## SiH adlayer on the Si-terminated MoSi₂(112) surface (tetragonal phase), 1.24 nm² of surface per periodic cell
r²SCAN+rVV10//rev-vdW-DF2 results
remark: not checked against measurements; lies above a mixture of thinner and denser layers in rev-vdW-DF2
ΔEf per adsorbate at 2.4 nm^-2 vs. SiH₄(g) and H₂(g), mean: -0.23 eV